Compound, Case, Theory, Remark, Quadrupole coupling C_Q of ¹⁷O [MHz], Field-gradient asymmetry η
"InGaZnO4 (amorphous, low density, 5.53 g/cm³)", "O atom (bonded to 1 In and 2 Zn; 3.65 Å from the defect) at an O vacancy holding one H (charge +1; as H on metal; the missing O was bonded to 2 In, 1 Ga and 1 Zn; nearest metals Ga at 1.8 Å, In at 2.2 Å, In at 2.6 Å, Zn at 3.6 Å and Zn at 3.7 Å)", DFT (r2SCAN), such values missed their lab check; a learned potential made the glass; includes a lasting rearrangement of the glass, 6.52, 0.14